DFT results

When a Pt (110)/AgGaS₂ (101) Schottky contact is calculated with r²SCAN+rVV10 with HSE06 band edges (remark: this method failed a lab check: a barrier's change between two metals on one substrate), the n-SBH is 1.31 eV and the p-SBH is 0.96 eV. We ran r²SCAN with HSE06 band edges on the AuIn₂/GaN (0001̄) contact (remark: this method failed its lab check) and found that its n-SBH is 1.72 eV and its p-SBH is 1.43 eV. When the Mo₅Si₃/Si (111) contact, with segregated Sr is calculated with r²SCAN with HSE06 band edges (remark: this method failed its lab check), the n-SBH is 0.32 eV and the p-SBH is 0.80 eV. We ran r²SCAN+rVV10 with HSE06 band edges on a Ni₂Si (100)/Cu₂CdSiSe₄ (010) Schottky contact (remark: this method failed a lab check: a barrier's change between two metals on one substrate) and found that its n-SBH is 0.70 eV and its p-SBH is 0.88 eV. When a NdHg (100)/ZnSe (100) Schottky contact is calculated with r²SCAN+rVV10 with HSE06 band edges (remark: this method failed a lab check: a barrier's change between two metals on one substrate; 4f levels left out), the n-SBH is 0.28 eV and the p-SBH is 2.06 eV. When ZnO (101̄0) with a Pb (001) overlayer is calculated with r²SCAN+rVV10 with HSE06 band edges, the n-SBH is -0.03 eV. We ran r²SCAN+rVV10 with HSE06 band edges on a Ti₃AlN (110)/CuBr (110) Schottky contact (remark: this method failed a lab check: a barrier's change between two metals on one substrate) and found that its n-SBH is 0.07 eV and its p-SBH is 2.12 eV. We ran r²SCAN with HSE06 band edges on the Ta₂C/O-terminated diamond (001) contact (remark: this method failed its lab check) and found that its n-SBH is 3.16 eV and its p-SBH is 2.14 eV. We ran r²SCAN+rVV10 with HSE06 band edges on a MnPt (101)/CaGa₄O₇ (100) Schottky contact (remark: this method failed a lab check: a barrier's change between two metals on one substrate) and found that its n-SBH is 1.54 eV and its p-SBH is 2.94 eV. We ran r²SCAN+rVV10 with HSE06 band edges on a Ti₅Si₃ (101̄1)/Bi₂Al₄O₉ (001) Schottky contact (remark: this method failed a lab check: a barrier's change between two metals on one substrate) and found that its n-SBH is 1.02 eV and its p-SBH is 2.84 eV. We ran r²SCAN with HSE06 band edges on the CoSi/Si (111) contact, with segregated S (remark: this method failed its lab check) and found that its n-SBH is 0.36 eV and its p-SBH is 0.76 eV. When I41md NbP(103) on R-3m CdCl2(0001) is calculated with r²SCAN+rVV10 with HSE06 band edges (remark: this method failed a lab check: a barrier's change between two metals on one substrate), the n-SBH is 0.80 eV and the p-SBH is 4.06 eV.